Calculated properties

amorphous InGaZnO4 of low density (5.24 g/cm³), O atom (bonded to 2 Ga and 1 Zn; to 2 Ga and 2 Zn without the defect; 2.90 Å from the defect) at an O vacancy (charge +2; the missing O was bonded to 2 Ga and 1 Zn; nearest metals Ga at 2.3 Å, Ga at 2.8 Å, Zn at 3.4 Å and In at 4.0 Å) | LAK on r2SCAN geometries (remark: such values missed their lab check; a learned potential made the glass) | NQCC C_Q for ¹⁷O -4.36 MHz